Simulation summary

## (010) KCl₂ surface [C2/m], 4.3 Å film
TASK results
electron affinity χ: 3.1 eV

## MgSnGe2O6 [C2/c], (001) surface, 8.0 Å film
DFT (LDA) results
electron affinity χ: 4.0 eV

## RbAlS2 [Ama2], (110) surface, 5.2 Å film
hybrid DFT (HSE06) results
electron affinity χ: 2.2 eV

## Mo₂WS₅Te [Cm], freestanding sheet, 1 layer
HSE06+D3(BJ) results
remark: doubtful
electron affinity χ: 3.5 eV

## (100) RuCaAsF surface [P4/nmm], 4.0 Å film
rev-vdW-DF2 results
electron affinity χ: 4.1 eV

## (112̄0) AlCoLa₂O₆ surface [R3̄], 10.7 Å film
hybrid DFT (HSE06) results
electron affinity χ: 3.7 eV

## CaO2 [C2/c], (010) surface, 5.3 Å film
TM results
remark: doubtful: the result may have an error that comes from the set-up or the analysis
electron affinity χ: 2.0 eV

## (010) ZnCaSrAs₂ surface [Cmc2₁], 8.2 Å film
vdW-DF3-opt2 results
electron affinity χ: 2.6 eV

## GaTaO4 [Pbcn], (010) surface, 17.4 Å film
mBEEF results
electron affinity χ: 3.9 eV

## boron monoselenide [R3m], freestanding sheet, 2 layers
TASK results
electron affinity χ: 2.3 eV

## (100) V₃Sc₂O₈ surface [C2/m], 14.9 Å film
DFT (r2SCAN) results
electron affinity χ: 1.4 eV

## YAsS₄ [P1̄], freestanding sheet, 2 layers
r2SCAN+D3(BJ) results
electron affinity χ: 4.9 eV

## (010) monoclinic scandium oxide fluoride surface, 10.2 Å film
DFT (r2SCAN) results
electron affinity χ: 0.8 eV

## Cd2OTe [I-42d], (110) surface, 6.1 Å film
DFT (LDA) results
electron affinity χ: 4.7 eV

## (001) CuMg₂As₂O₈ surface [P1̄], 18.6 Å film
optB88-vdW results
electron affinity χ: 6.4 eV

## SnTi₂Hf₂S₁₀ [C2/m], freestanding sheet, 1 layer
rev-vdW-DF2 results
electron affinity χ: 5.9 eV

## (112̄0) Al₂BPAs₂ surface [P3m1], 7.5 Å film
HISS+SOC results
electron affinity χ: 4.2 eV

## VMoWSe₆, neutral antisite molybdenum on the selenium sublattice (next to 2 Mo and 1 W) in a sheet, 27-atom cell
DFT (PBEsol) results
remark: doubtful
electron affinity χ: 4.7 eV

## stannite Cu2CdSiTe4 [I-42m], (100) surface, 15.2 Å film
TM results
electron affinity χ: 4.6 eV

## (100) AuLiS₂ surface [C2/m], 16.8 Å film
SCAN results
electron affinity χ: 5.5 eV

## AlInS₃ [C2/m], freestanding sheet, 1 layer
r2SCAN+D3(BJ)-ATM results
electron affinity χ: 5.1 eV

## (001) HfCu₂BaSe₄ surface [I222], 8.5 Å film
HISS results
electron affinity χ: 2.9 eV

## ZnSb2 [P21/c], (001) surface, 4.3 Å film
hybrid DFT (HSE06) results
electron affinity χ: 4.4 eV

## (112̄0) calcium hafnium oxide surface [R3̄], 5.5 Å film
AM05 results
electron affinity χ: 1.6 eV